Computed values

LaMnSi2(001) slab in Cmcm, #63, 6.0 Å film
functional: PBE
magnetic moment per atom: 0.64 μ_B/atom

hexagonal close-packed Ti, neutral V_{Ti} defect, 36-atom cell, from the pure elements
functional: PBE
formation energy E_f: 2.09 eV
measured: Ti (P63/mmc): vacancy formation energy = 1.27 eV

In, slab model of the (0001) surface, about 8 Å thick
functional: PBEsol
N(E) within ~0.2 eV of EF: 0.509 states/eV per atom

HfZrO4(010) slab in Pc, #7, 15.1 Å film
functional: HSE06@PBE
EA: 2.96 eV

NiAl2 in Immm, (001) surface, 12.0 Å film
functional: MACE-MPA-0 (machine-learned potential)
surface energy σ: 1.27 J m-2

γ-LiAlO2(001) slab, 7.9 Å film
functional: PBE
surface energy σ: 1.59 J m-2

Re(10-10) slab in P6_3/mmc, #194, 9.6 Å film
functional: MACE-MPA-0 (machine-learned potential)
surface energy σ: 2.85 J m-2

GaAl4As5(100) slab in I-4, #82, 4.5 Å film
functional: PBEsol
nearest-neighbor distance averaged over all atoms: 2.585 angstrom
slab thickness d between the centres of the outermost atoms: 3.866 angstrom
minimum nearest-neighbour distance: 2.575 angstrom

vacancy-ordered double perovskite Cs2WCl6(111) slab, 6.1 Å film
functional: PBE
nearest-neighbor distance averaged over all atoms: 2.666 angstrom
slab thickness d between the centres of the outermost atoms: 2.757 angstrom
minimum nearest-neighbour distance: 2.394 angstrom

Zr6CN5 in C2/m, #12
functional: LDA
minimum nearest-neighbour distance: 2.259 angstrom

AlB3N2P2 in Cm, #8
functional: MACE-MPA-0 (machine-learned potential)
atomic volume: 10.4 A^3/atom

MnSe in R-3m, neutral Se interstitial, 28-atom cell
functional: PBEsol
net spin magnetization integrated over the cell: 2 μB
maximum local spin moment: 3.989 μB